Q: What does MACE-MPA-0 (machine-learned potential) give for neutral H at an interstitial site in HgCu2I4 (#111) (28-atom cell, μi = μi(pure element))?
A: The E_form is 0.64 eV.

Task: estimate the DFT (PBEsol) result for a neutral Ge self-interstitial in ordered Ge0.125Si0.875 (#1) (supercell of 32 atoms, under silicon-rich conditions) (remark: doubtful).
Answer: E_form 3.22 eV